Simulation summary

bare a-InGaZnO4, surface Zn atom (bonded to 3 O, and to O of the adsorbate; 0.7 Å below the adsorbate-free surface's top heavy atom; one of 3 alike) beside reacted Si(OEt)4 (split into C6H15O3Si (on O and Zn) and C2H5O (on Zn)), adsorbate coverage of 0.86 per nm² / HSE06 ΔSCF on r²SCAN+rVV10 geometries (remark: its lab check passed, but had no case like this; one small patch, and a learned potential made the glass; its calibration, in a metal, may not carry over; other products may be lower) / Zn 2p3/2 binding energy (referenced to the vacuum level of the adsorbate-free surface, calibrated to one measured line) 1027.76 eV
CCH2CHC + O → CCHCHC + OH reaction with all species adsorbed on Ir(111) / harmonic transition-state theory on RPBE//rev-vdW-DF2 / log10 k_fwd (s⁻¹ per site, unit coverages) at 200 °C -1.8 / log10 k_fwd (s⁻¹ per site, unit coverages) at 300 °C 0.9 / log10 k_fwd (s⁻¹ per site, unit coverages) at 400 °C 2.8 / 300 °C reverse rate constant per site at unit coverages, log10(k/s⁻¹) 2.1
CF3CO on the (211) surface of rhodium / r²SCAN+rVV10//rev-vdW-DF2 (remark: the same calculation in rev-vdW-DF2 missed its lab check; the slab's lower magnetic state isn't used) / E_f (vs. H2O(g), CH4(g), HF(g), H2(g)) 3.53 eV
α-AlF3(01-12) with one added AlF3 unit, reaction Al* + 3 F* + 2 SiBr4(g) → AlFBr2(g) + 2 SiFBr3(g) at the added Al atom (originally bonded to 5 F), 1.92 nm² cell / r²SCAN+rVV10 (remark: this method missed its lab check on which materials etch) / ΔE_overall per atom removed 2.85 eV
gaseous TiF4(OMe2), name: (dimethyl ether)tetrafluorotitanium / ωB97X-D3(BJ) / center-to-ligand d_min(Ti–F) 1.756 angstrom / center-to-ligand d_max(Ti–F) 1.769 angstrom / distance between the titanium and oxygen atoms 2.263 angstrom / minimum bond angle θ(F–Ti–F) 99 degrees / max. bond angle F-Ti-F 120 degrees / smallest angle subtended at titanium by its fluorine and oxygen neighbours 81 degrees
NiSi2 (Fm-3m), free-standing 4.04 nm thick (111) film, 39 atomic layers, both faces Si-terminated and cut 0.78 Å above the next Ni layer / RPBE on rescaled r²SCAN geometries / N(E_F) 0.311 states/(eV atom)
thermal atomic layer deposition of RhSi from cyclopentadienylrhodium dicarbonyl and then SiH3CH3 on the silicon-terminated RhSi(011) surface (MnP structure, b < a < c), doses: 10 Pa for 2 s then 100 Pa for 10 s, with 5 s purges / a mean-field microkinetic model on optB88-vdW//rev-vdW-DF2 (worse than guessing on published processes) (remark: this model missed its lab check; the model has no sink for the precursor's carbon, so any that stays limits growth; no growth of RhSi, with solid C favoured; that may be false, as this functional puts deposition too far uphill; not yet steady) / net number of Rh atoms deposited per unit area per cycle at 100 °C 0.00 atoms/nm² / net number of Si atoms deposited per unit area per cycle at 100 °C 0.00 atoms/nm²
perovskite-structured SrCeO3, Pnma (No. 62), unstressed, pseudo-cubic axes ordered a ≤ b ≤ c / PBEsol on r²SCAN+rVV10 geometries (remark: this method missed its lab check) / ion-clamped dielectric constant in the a direction 5.19 / electronic dielectric constant ε_∞ along b 5.30 / cc component of the high-frequency dielectric tensor ε_∞ 5.30
bcc Mo Σ5 (210)[001] symmetrical tilt grain boundary with Ni impurity, one impurity atom per 0.89 nm² / r²SCAN (remark: not checked against measurements) / free-surface segregation energy, ΔE_seg^FS, relative to substitutional solute in bulk Mo, for the lowest-energy site on either fracture surface (negative = segregation favored) -1.82 eV
gas-phase reaction HfCpCl3 + Si(CH3)(OSiH3)3 → Hf(CH3)CpCl2 + SiCl(OSiH3)3, second reactant: a molecular model of a methyl; surface modeled: a low-k organosilicate / PW6B95-D3(BJ)//ωB97X-D3(BJ) (remark: not checked against measurements) / reaction enthalpy ΔH_r (298 K) 106.2 kJ mol⁻¹
a-Al2O3/a-InGaZn4O7 interface with a nearby oxygen vacancy, a-InGaZn4O7 side, 3.8 Å from interface 2, local coordination 1 Ga + 1 In + 1 Zn / HSE (remark: one site in one model; a metastable level; this method missed its lab check) / trap energy E_T − E_V for the +1/0 transition, with respect to the a-InGaZn4O7 valence band 1.40 eV / separation between the amorphous InGaZn4O7 conduction-band edge and the +1/0 trap level, E_C − E_t 1.07 eV / trap energy E_T − E_V for the +1/0 transition, with respect to the a-Al2O3 valence band 1.61 eV / separation between the amorphous Al2O3 conduction-band edge and the +1/0 trap level, E_C − E_t 3.82 eV
bare monoclinic HfO2(-111), reaction Hf(NMe2)3* → Hf(NMe2)2* + NMe2* (further dissociation; following Hf(NMe2)4 → Hf(NMe2)3* + NMe2*; the grafted Hf is bonded to three O of the surface), 1.31 nm² cell / r²SCAN+rVV10 (remark: not checked against measurements) / energy of reaction 1.29 eV
ion-pair process e⁻ + FeCl(CO)2 → [FeCl(CO)]⁻ + [CO]⁺ + e⁻ (gas phase) / ωB97M-V//ωB97X-D3(BJ) (remark: not checked against measurements; unsure, as CCSD(T) disagrees; a ground state's spin is unsure; spin-contaminated) / thermochemical onset at 0 K 13.55 eV
gaseous RuOBr2, name: dibromooxoruthenium / binary-encounter-Bethe (BEB) theory on Hartree-Fock orbitals with an ωB97M-V threshold (remark: not checked against measurements; Hartree-Fock's electronic state may differ from DFT's; a ground state's spin is unsure) / Maxwellian-averaged ionization rate coefficient at an electron temperature of 2 eV 3.2e-16 m³/s / Maxwellian-averaged ionization rate coefficient at an electron temperature of 3 eV 2.7e-15 m³/s / Maxwellian-averaged ionization rate coefficient at an electron temperature of 5 eV 1.8e-14 m³/s / Maxwellian-averaged ionization rate coefficient at an electron temperature of 10 eV 9.1e-14 m³/s
Ni(iPr-amd)2 adsorbed on Al/Ni-terminated NiAl(110) precovered with 7.3 CH3 per nm², 1.64 nm² cell, iPr-amd: N,N'-diisopropylacetamidinate / rev-vdW-DF2 (remark: this method missed its lab check on clean surfaces) / surface binding energy of the adsorbate, E_b (negative if bound) -1.06 eV
amorphous Al2O3 with 7.2 OH per nm², reaction [C2H3O2]* + Mo(MeCp)(CO)2(NO) → [C2H3O2]Mo(MeCp)(CO)(NO)* + CO (Mo(MeCp)(CO)2(NO) = dicarbonyl(methylcyclopentadienyl)(nitrosyl)molybdenum) at a full inhibitor layer of acetic acid (bound by AcOH + OH* → C2H3O2* + H2O; 5.4 per nm²), 1.11 nm² cell / ωB97M-V//r²SCAN+rVV10 (remark: not checked against measurements; from a constrained structure, not a true saddle; one patch of a glass that a learned potential made; the reference layer relaxed to a lower form; the slab has a lower form) / ΔE‡ relative to the separated reactants 0.78 eV / E_TS − E_IS, with the adsorbed state as initial state (IS) 1.54 eV
aqueous-phase silicon–nitrogen bond hydrolysis assisted by H3PO4 in silicon nitride modeled as the Si(NH2)(OH)2-N(SiH3)2 cluster, extra explicit waters: 3, etchant: 1 M, mechanism: associative / r²SCAN-D4/SMD//B3LYP-D4 (remark: this method missed its lab check) / ΔG_RC relative to isolated reactants (T = 25 °C) -18.6 kJ mol⁻¹ / G(TS1) − G(separated reactants) for Si–O formation at 25 °C 14.5 kJ mol⁻¹ / free energy of intermediate 1 (adduct) at 25 °C with respect to the separated reactants -1.9 kJ mol⁻¹ / ΔG of the second intermediate vs. separated reactants (adduct, 25 °C) -4.9 kJ mol⁻¹ / free energy of the H-transfer transition state TS3 relative to the isolated reactants at 25 °C -5.3 kJ mol⁻¹ / G_rel of the 3rd intermediate (adduct, T = 25 °C, zero at isolated reactants) -16.6 kJ mol⁻¹
amorphous gallium-zinc oxide (1:5 Ga:Zn), O atom (bonded to 1 Ga and 3 Zn; 3.86 Å from the defect) at an O vacancy holding two H (charge +2; as one H on metal and a hydroxyl; the missing O was bonded to 4 Zn; nearest metals Zn at 2.1 Å, Zn at 2.2 Å, Zn at 2.3 Å, Zn at 2.8 Å and Zn at 3.7 Å) / HSE06 on r²SCAN geometries (remark: such values missed their lab check; a learned potential made the glass; the sign means little, as η is near 1) / C_Q(¹⁷O) -2.60 MHz
In-Ga-Zn oxide (amorphous, 1:3:2 metal atomic ratio), O atom (neighbours Ga at 1.82 Å (which has 4 O), Zn at 1.89 Å (4 O), Zn at 1.90 Å (4 O); 2.8 Å from the defect) at an O vacancy (charge +1; the missing O was bonded to 2 Ga and 2 Zn; nearest metals Zn at 1.6 Å, Ga at 1.8 Å, Ga at 2.3 Å, Zn at 2.4 Å and Ga at 3.4 Å) / r²SCAN (remark: not checked against measurements; a learned potential made the glass; this form is never the stable one in HSE06) / ¹⁷O Fermi contact term -39.9 MHz / ¹⁷O hyperfine coupling A_xx (smallest-magnitude principal value) -28.5 MHz / ¹⁷O hyperfine tensor eigenvalue of second-largest magnitude -28.7 MHz / largest-magnitude ¹⁷O A-tensor principal component -62.5 MHz
the reaction Mo(HF)(NH)F3* → Mo(NH)F3* + HF* on Mo/N-terminated β-Mo2N(001) / harmonic transition-state theory on optB88-vdW//rev-vdW-DF2 (remark: the same calculation in rev-vdW-DF2 missed its lab check on barriers) / log10(k_1/s⁻¹), forward step, T = 200 °C 11.5 / log10(k_1/s⁻¹), forward step, T = 300 °C 11.7 / log10(k_1/s⁻¹), forward step, T = 400 °C 11.8 / 300 °C reverse rate constant per site at unit coverages, log10(k/s⁻¹) 10.5
β-Si3N4 (0001) with surface densities of 6.0 nm⁻² for NH2 and 6.0 nm⁻² for NH, F atom (in F4H3MoN2; bonded to Mo; accepting an H bond from N) of the adsorbed product of the step N-MoF5* + N2H4 → N-MoF4(NHNH2)* + HF (earlier: MoF6 binds at N-H and loses F as HF), adsorbate coverage of 0.67 per nm² / r²SCAN ΔSCF on r²SCAN+rVV10 geometries (remark: its lab check passed, but had no case like this; the product may have lower forms) / F 1s binding energy (referenced to the vacuum level of the adsorbate-free surface, calibrated to one measured line) 687.12 eV
alpha-Zn3P2 (P42/nmc) / r²SCAN+rVV10//rev-vdW-DF2 (remark: on a k-mesh that can miss the band edges) / computed band gap 0.7 eV [lab value: band gap = 1.5 eV (tetragonal, direct)]
amorphous In-Ga-Zn oxide (In:Ga:Zn = 2:1:1), O atom (neighbours In at 2.05 Å (which has 5 O), Ga at 2.07 Å (5 O), In at 2.24 Å (6 O), In at 2.31 Å (5 O)), defect-free, quenched sample 1, 1 eV broadening, energy scale calibrated to ZnO's measured peak / r²SCAN with a full core hole (remark: such values missed their lab check; a learned potential made the glass) / photon energy at which the O K-edge absorption cross section first reaches 0.25 Mb 531.40 eV / O K-edge XAS centroid (528–548 eV) 538.51 eV / O K-edge XANES peak energy (peak 1 of 3) 533.8 eV / E_peak (O K-edge XAS, 2nd of 3 peaks) 540.6 eV / energy position of peak 3 of 3 in the O K-edge absorption spectrum 546.6 eV
bare (111) face of copper, reaction HfCp(NMe2)3 → C11H22HfN3* + H* (by C-H scission; HfCp(NMe2)3 = (cyclopentadienyl)tris(dimethylamido)hafnium) at a full inhibitor layer of trichloro(propyl)silane (bound by Si(nPr)Cl3 → SiC3H7Cl2* + Cl*; 2.0 per nm²), 1.48 nm² periodic slab model / optB88-vdW//r²SCAN+rVV10 (remark: not checked against measurements; a product has no bond to the surface, and might desorb; the inhibitors move aside, over an unknown barrier) / reaction energy with the products still adsorbed, referenced to the separated reactants -0.74 eV